Simulation summary

formula; space group; method; remark; excess enthalpy over a mechanical mixture of P-62m PdZn5 and P-62m NiZn5 [meV per atom]
orthorhombic NiPdZn10; Imm2; mBEEF; doubtful: it includes the strain energy of another functional's geometry; -1.320